Simulation summary

Crystal, Symmetry, Case, Functional, Remark, Result
Sn4Se5S3, Cm, -, GGA-PBE, -, shortest distance from Sn to its first shell of neighbours 2.615 Å; longest distance from Sn to its first shell of neighbours 2.749 Å
Ni3Cu3Sn2, Pm, -, GGA-PBE, -, shortest distance from Sn to its first shell of neighbours 2.655 Å; longest distance from Sn to its first shell of neighbours 2.791 Å
Ag3Zn3Sn2, Pm, -, r²SCAN, doubtful: the cell may not be fully relaxed, shortest distance from Sn to its first shell of neighbours 2.887 Å; longest distance from Sn to its first shell of neighbours 3.285 Å
Sn5Sb, Cm, -, GGA-PBE, -, shortest distance from Sn to its first shell of neighbours 3.062 Å; longest distance from Sn to its first shell of neighbours 3.248 Å
Sn4Se3S5, Cm, -, PBE+D3(BJ), -, shortest distance from Sn to its first shell of neighbours 2.594 Å; longest distance from Sn to its first shell of neighbours 2.707 Å
Ag2PdSn, Pm, -, r²SCAN, -, shortest distance from Sn to its first shell of neighbours 2.800 Å; longest distance from Sn to its first shell of neighbours 3.119 Å
Sn3MgO4, -, "atomically thin sheet, +1.5% biaxial strain in its plane", GGA-PBEsol, doubtful, shortest distance from Sn to its first shell of neighbours 2.199 Å
Cu2CdSnO4, C2/m, -, r²SCAN, -, shortest distance from Sn to its first shell of neighbours 2.041 Å; longest distance from Sn to its first shell of neighbours 2.122 Å